| crystal | space group | system | experiment | method | remark | calculated energy gap [eV] |
|---|---|---|---|---|---|---|
| Rb2HfIBr5 | I4mm, no. 107 | - | - | HSE06 | - | 3.77 |
| Co2NiSi3P6 | C2, no. 5 | +1.2% biaxial strain in the (010) plane | - | HSE06 | doubtful | 0.31 |
| InAl3P2SbAs | Amm2, no. 38 | at 1.5 GPa | - | r2SCAN | - | 0.25 |
| CdTiSeO6 | P312, no. 149 | - | - | evGW0@PBEsol | - | 3.63 |
| Ti4S5Te3 | P3m1 | +2.4% uniaxial strain along [11-20] | - | rVV10 | - | 0.00 |
| Zr2PdSi2 | P4/mbm | - | - | HSE06 | - | 0.00 |
| δ-Pd2Al3 | - | - | - | r2SCAN | - | 0.00 |
| Ag3LuBr6 | R3, no. 146 | on the lattice of Na3LuBr6 | - | HISS+SOC | - | 3.94 |
| Hf2RhNi | P4/mmm | - | - | vdW-DF-cx | - | 0.00 |
| MgCdTe2 | P-4m2, no. 115 | -1.5% biaxial strain in the (001) plane | - | PBEsol0 | - | 2.84 |
| Cd3SnS4 | P4/mmm | on the lattice of Pb3SnS4 | - | LDA | - | 0.00 |
| lithium aluminum disulfide | P3m1, no. 156 | - | - | HSE06 | - | 3.77 |
| Ga2PBi | I-42d, no. 122 | - | - | B3LYP | - | 0.58 |
| CaMg2Sb2 | P-3m1, no. 164 | - | - | r2SCAN+D4 | - | 1.19 |
| Sc2IrPd | P4/mmm, no. 123 | - | - | HSE06 | - | 0.00 |
| Sb2Al3N5 | I-4m2, no. 119 | at 3 GPa | - | LDA | - | 0.00 |
| HfGaSe | P4/nmm, no. 129 | - | - | optB86b-vdW | - | 0.00 |
| Ge2Sn2S3Se | R3m | +1.12% shear strain between [1-100] and [0001] | - | PBEsol | - | 0.00 |
| AlB2-type CaSi2 | P6/mmm | at 5 GPa | CaSi2 (Cc type, tetragonal) at ambient pressure: band gap 0 eV (a metal, no gap) | HISS | - | 0.00 |
| Pt3Cu | P63/mmc | - | - | HSE06 | - | 0.00 |
| MgZn3Ge4O12 | C2, no. 5 | - | - | evGW0@PBEsol | - | 4.71 |
| Pb2MgN6C6O6 | R-3, no. 148 | - | - | HSE06 | - | 4.92 |
| MgCdZn2Te4 | P-4m2, no. 115 | - | - | HSE06 | - | 2.10 |
| MgAl2Te4 | R-3m, no. 166 | - | - | HSE06+D3(BJ) | - | 1.45 |